First-principles data

[r²SCAN+rVV10] Mo(NMe2)4 adsorbed on Co(0001), with a full layer of H in fcc hollows, coverage 1.19 per nm², intact: closest-contact distance between adsorbate H and surface Co atoms not bonded to each other = 3.03 angstrom, maximum change in Mo–N bond length upon adsorption = -0.022 angstrom